First-principles data

## ordered Ga0.25Al0.75N (Pm), Mg_Al center, lattice site 1a (0.5 0 0.33), growth environment most favourable for its incorporation
r2SCAN with HSE06 band edges results
remark: further charges may be stable
formation energy with Fermi level in mid gap: 0.54 eV

## Bi6O20P4Sr (P-1), O_i center
r2SCAN with HSE06 band edges results
zero phonon line (hole capture at charge -1): 2.60 eV
relaxation energy (hole capture at charge -1): 2.80 eV

## ordered CuIn0.5Al0.5S2 (I-42m), Sn_In center
r2SCAN with HSE06 band edges results
transition level above valence band (+1/0): 1.07 eV
transition level below conduction band (+1/0): 0.69 eV
transition level above valence band (0/-1): 1.45 eV
transition level below conduction band (0/-1): 0.31 eV

## GeMg6Sn2 (Immm), (013) face, outermost layer Mg, subsurface 2 Mg
r2SCAN results
surface energy: 0.6 J/m2